Calculated properties

compound; symmetry; theory; remark; result
CoNiCu; P4mm, No. 99; DFT-PBEsol; -; bulk modulus 210 GPa
KInO₂; P6₃/mmc, No. 194; DFT (LDA); doubtful; hole effective mass (harmonic mean over directions) 1.671 m₀